1. ScRh3Zn2 [P-3m1]: r2SCAN mean imaginary dielectric constant ε₂ due to interband transitions at wavelengths of 800 to 2500 nm 22